[harmonic transition-state theory on r2SCAN+rVV10//rev-vdW-DF2] elementary step MoBr4(ads) + H(ads) → MoBr3(ads) + HBr(ads) on the Si-terminated (110) surface of Mo5Si3 (remark: the same calculation in rev-vdW-DF2 missed its lab check on barriers; the path's real top is probably higher; only an estimate, as no saddle converged): log10(kf/s⁻¹) at 200 °C, per site at unit coverages = -13.8, log10(kf/s⁻¹) at 300 °C, per site at unit coverages = -8.7, log10(kf/s⁻¹) at 400 °C, per site at unit coverages = -5.1, log10 of the reverse reaction rate per site in s⁻¹ at unit coverages and 300 °C = -11.0
[transition-state theory on rev-vdW-DF2//r2SCAN+rVV10] α-cristobalite SiO2(101) with 4.9 single Si-OH groups per nm², reaction O-SiH2(NEt2)* + O3 → O-SiH(NEt2)(OOOH)* (oxidant's insertion; following O-H* + SiH2(NEt2)2 → O-SiH2(NEt2)* + HNEt2; the grafted Si is bonded to one O of the surface), A = 1.63 nm² per surface cell (remark: not checked against measurements; a lower path may exist; one determinant describes ozone poorly): log10 of the rate constant in s⁻¹ from the adsorbed state at 300 °C = 10.1, log10 of the rate constant in s⁻¹ from the adsorbed state at 400 °C = 10.6
[rev-vdW-DF2] sublimation 1/2 Al2(C6H14NO)2(Me)4(s) → AlC8H20NO(g) (C6H14NO has SMILES CC(C)N([O-])C(C)C), 1 formula unit per primitive cell of the P-1 molecular crystal (remark: this method missed its lab check on differences between like compounds; probably too high, as the crystal has no thermal expansion or disorder; a very soft mode may overstate the entropy and pressure): entropy of sublimation at 298 K and 1 bar = 232 J/(mol K)
[GGA-PBEsol] CuAl2 (space group I4/mcm, No. 140), C16 phase, under uniaxial tensile stress along [110]: true tensile stress at 1% strain = 1.67 GPa, true tensile stress at 2.5% strain = 3.98 GPa
[r2SCAN on HSE06 geometries] argutite (GeO2), complex of an As-for-Ge substitution and a Si-for-Ge substitution (As(Ge)–Si(Ge)), charge 0, spin 1/2, about C2v symmetry, nucleus: O with 2 Ge at 1.87 to 1.90 Å and 1 As at 1.95 Å, 1.95 Å from the atom with the most spin, mean of 2 alike (remark: this charge is never the stable one; in a test radical the isotropic part was over 25% off the all-electron value): ¹⁷O A_iso = -105 MHz, anisotropic ¹⁷O hyperfine coupling constant b (A∥ = a + 2b) = -14.8 MHz
[r2SCAN+rVV10//rev-vdW-DF2] the reaction AlH3I* → AlH2I* + H* on Al/Cu-terminated η2-CuAl(001) (axes b < c < a) (remark: the same calculation in rev-vdW-DF2 missed its lab check): transition-state energy relative to the adsorbed reactant = 0.59 eV
[r2SCAN meta-GGA] baddeleyite-type HfO2, complex of a Ti-for-Hf substitution and the N interstitial (Ti(Hf)–N(i)), total magnetization (μB): 1 for q = +2, 0 for q = +1 (remark: a lower electronic state was found; from an extrapolated curve; such values missed their lab check): Franck–Condon relaxation energy in charge state +2 after a vertical transition from charge state +1 = 1.61 eV, Huang–Rhys factor in charge state +2, starting from the geometry of charge state +1 = 39
[LAK with a full core hole on r2SCAN geometries] amorphous In-Zn mixed oxide with a molar In-to-Zn ratio of 2:1, O atom (neighbours Zn at 2.07 Å (which has 4 O), In at 2.12 Å (5 O), In at 2.14 Å (6 O), In at 2.15 Å (5 O)), quenched structure 4, no defects, broadening of 1 eV, energy axis shifted so the ZnO peak matches experiment (remark: not checked against measurements; a learned potential made the glass): O K-edge XANES peak height (absolute cross section, peak 1 of 2) = 0.82 Mb, σ_abs at O K-edge peak 2 of 2 = 0.84 Mb
[RPBE] single Ag adatom on bare W-terminated WC(0001) (remark: the same calculation in r2SCAN+rVV10 missed its lab check on barriers): lowest hopping diffusion barrier = 0.114 eV
[r2SCAN+rVV10] bare Mo(110), band of the symmetric C-H stretch of CH3 bonded to three Mo (one mode per cell) at the reacting site after the step AlMe3 → AlMe2* + Me*, 1.1 nm² cell (remark: the product may have lower forms): average length of the stretching bonds = 1.119 Å, Cartesian spring constant between the bonded atoms along the internuclear axis = 24.0 eV/Å²
[ωB97M-V/SMD//B3LYP-D4 with no outer waters] aqueous conversion of [Pb(HSO4)(H2O)5]⁺ (roughly octahedral, singlet, ligand bound by 1 sulfuryl O, protonated at sulfuryl O) to [Pb(HSO4)(H2O)4]⁺ (square pyramidal, singlet, ligand bound by 1 sulfuryl O, protonated at sulfuryl O), balanced by liquid water; ligand, in any protonation state: sulfate (remark: not checked against measurements): standard Gibbs energy change (ΔG°, 25 °C) = -13.5 kJ/mol
[harmonic transition-state theory on optB88-vdW//rev-vdW-DF2] elementary step BH3(ad) → BH2(ad) + H(ad) on acac-modified Rh(111) (ligand density 1.9 nm⁻²), 1.57 nm² cell, acac: acetylacetonate (remark: the same calculation in rev-vdW-DF2 missed its lab check on clean surfaces' barriers; any barrier to entering the layer is left out): log₁₀ of the reaction probability per gas-surface collision at 300 °C, without blocking by the layer = 0.0
[r2SCAN+rVV10] otherwise clean germanium (001)-(2×1) surface, reaction C3H7* → H* + C3H6(g) (β-hydride elimination; the group's β H atom goes to a surface Ge atom that is two bonds from its site) at the two atoms of one dimer (Ge-C3H7 and Ge-H), A = 2.56 nm² per surface cell (remark: not checked against measurements): reaction energy including product desorption = 1.88 eV, reaction energy ΔE before by-product desorption, products adsorbed = 1.05 eV, desorption energy E_des (gaseous product) = 0.83 eV
[ωB97M-V/C-PCM//B3LYP-D4] the aqueous cleavage of the Si-O bond of SiH2(GeH3)-OH (a cluster model of SiGe) by water (helped by H3PO4), 3 further explicit waters, etchant at 1 mol/L, associative path (remark: this method missed its lab check; the change with temperature is unreliable): log10 of the per-bond transition state theory rate in s⁻¹ at 80 °C in 1 M etchant = 1.0, log10 of the per-bond transition state theory rate in s⁻¹ at 160 °C in 1 M etchant = 1.5
[rev-vdW-DF2] O-precovered Ru(0001) (7.5 O per nm²) with adsorbed RuH2(PF3)4, in-plane cell area 1.59 nm² (remark: this method missed its lab check on clean surfaces; an adsorbed state may be short-lived; it may split as it lands): surface binding energy of the adsorbate, Eb (negative if bound) = -1.06 eV
[LAK ΔSCF on r2SCAN geometries] amorphous indium gallium zinc oxide with an atomic ratio of In:Ga:Zn = 10:1:1, O atom (of a hydroxyl; neighbours In at 2.23 Å (which has 6 O), In at 2.26 Å (6 O), In at 2.48 Å (6 O); H at 0.977 Å; 0.98 Å from the defect) at interstitial H (charge -1; as a hydroxyl; nearest metals In at 2.4 Å, In at 2.7 Å, In at 2.8 Å, Ga at 2.9 Å and In at 3.4 Å) (remark: a learned potential made the glass; the structure isn't a minimum in HSE06; it may ionize in a larger cell; metals trap two of the electrons, and in HSE06 such forms are almost never as stable as charge +1; includes a lasting rearrangement of the glass; without the cell's charged background, about 0.2 eV higher per unit of positive charge): O 1s core-level binding energy shift relative to the O average in the defect-free film = 1.69 eV